Simulation summary

Compound, Space group, Theory, d ln μ/d ln V of the magnetic moment μ, Inverse volume compressibility [GPa]
monoclinic Cu4La7O24Sn4Sr, Pm, r²SCAN, 0.19, 144